PBEsol predicts that the (101) face of Ruddlesden-Popper Sr2MoO4 has a surface energy of 1.18 J/m².

r2SCAN gives the (010) face of orthorhombic Hf2ZrSb [Cmcm] a surface energy of 1.25 J/m².

r2SCAN+rVV10 gives the (101) surface of In2TeS2 [I41md] (remark: may be polar) a surface energy of 0.58 J/m².

r2SCAN gives the (10-14) face of rhombohedral Sc2MnFe3 [R-3m] a surface energy of 1.98 J/m².

r2SCAN gives the (211) face of cubic Ti6AuSb [Pm-3] a surface energy of 1.86 J/m².

r2SCAN predicts that the (101) face of orthorhombic La4Ga6O15 [Ima2] has a surface energy of 1.17 J/m².

r2SCAN+rVV10 gives the (221) face of cubic ordered MgTe0.25Se0.75 [P-43m] a surface energy of 0.71 J/m².

r2SCAN predicts that the (02-21) surface of HfSn15S32 [R-3m] has a surface energy of 0.37 J/m².

r2SCAN predicts that the (110) face of cubic Mg2AgAl [Fm-3m] has a surface energy of 0.72 J/m².

r2SCAN predicts that the (103) face of tetragonal GdPd2Si2 [I4/mmm] has a surface energy of 1.38 J/m².

PBEsol gives the (11-23) face of Mo2Co3Si Laves phase (NM calculation) a surface energy of 3.22 J/m².

r2SCAN gives the (100) face of samarium aluminate perovskite a surface energy of 1.74 J/m².

r2SCAN predicts that the (211) face of tetragonal Ba3InN [P4/mbm] has a surface energy of 0.31 J/m².

r2SCAN gives the (112) surface of Sc2Mn3RhSi4 [P-4m2] a surface energy of 1.70 J/m².

r2SCAN+rVV10 predicts that the (0001) surface of KHoTe2 [R-3m] has a surface energy of 0.53 J/m².

r2SCAN gives the (112) face of monoclinic La3Au7Ge4 [C2/m] a surface energy of 0.84 J/m².

r2SCAN predicts that the (310) surface of Zr4MnCu [P4/mcc] has a surface energy of 1.94 J/m².

r2SCAN predicts that the (120) surface of Zr3As [P42/n] has a surface energy of 1.76 J/m².

r2SCAN+U predicts that the (110) face of monoclinic Mn2Te3O8 [C2/c] has a surface energy of 0.39 J/m².

r2SCAN gives the (102) face of tetragonal Ag2InBO4 [I-4] a surface energy of 0.84 J/m².

r2SCAN predicts that the (111) face of L21 Co2FeAl has a surface energy of 2.98 J/m².

r2SCAN+rVV10 predicts that the (001) face of tetragonal LaRuSi [P4/nmm] has a surface energy of 0.58 J/m².

r2SCAN gives the (10-18) face of trigonal Sc3AgGa2 [P-3m1] a surface energy of 1.40 J/m².

r2SCAN predicts that the (101) face of orthorhombic Hf2O [Pnnm] has a surface energy of 2.04 J/m².

r2SCAN gives the (10-10) face of trigonal Ca3Al3SbSi2O14 [P321] a surface energy of 1.19 J/m².

r2SCAN gives the (10-1) surface of Sc6GeTe5 [C2/m] a surface energy of 0.47 J/m².

r2SCAN predicts that the (010) face of triclinic Sr8Zr7MoO24 [P-1] has a surface energy of 1.43 J/m².

r2SCAN predicts that the (130) face of orthorhombic BaPt2Ga3 [Cmcm] has a surface energy of 0.87 J/m².

r2SCAN predicts that the (10-11) face of CaCu5-type ThFe5 has a surface energy of 2.04 J/m².

LDA gives the (221) face of orthorhombic LaNi4Si [Cmmm] (NM calculation) a surface energy of 1.94 J/m².

r2SCAN+rVV10 predicts that the (103) face of tetragonal Zn2SiS4 [I-4] (remark: may be polar) has a surface energy of 0.84 J/m².

r2SCAN gives the (011) face of triclinic AgZn3InS5 [P1] a surface energy of 0.43 J/m².